Calculated properties

optB88-vdW run on Cs2TaSI5 (I4mm) finished: hole mass (harmonic mean over directions) = 0.808 m_e
HSEsol run on Mg4BeSe2Te3 (Imm2) (remark: doubtful) finished: hole mass (harmonic mean over directions) = 0.517 m_e
r2SCAN+rVV10 run on KAgZn3S2O2 (Cm) (remark: doubtful) finished: hole mass (harmonic mean over directions) = 0.805 m_e
r2SCAN run on NaAgZnSiTe4 (I-4) (remark: doubtful) finished: hole mass (harmonic mean over directions) = 0.335 m_e